{"compound": "Ba3Ga2SnSi", "space_group": "Imm2", "method": "HSE06", "calculated E_g [eV]": 0.00}